formula & space group & theory & elastic shear modulus [GPa] & elastic modulus [GPa] & Poisson's ratio & D$_{calc}$ [g cm⁻³] & K [GPa] & elastic anisotropy index Aᵁ \\
\hline
InMgBa & Pnma, orthorhombic & DFT-r2SCAN & 13.7 & 35.1 & 0.28 & 4.57 & 26.1 & 0.88 \\
Tm2Os3Ga10 & P4/mbm & DFT-r2SCAN & 87.6 & 218 & 0.25 & 10.9 & 144 & 0.21 \\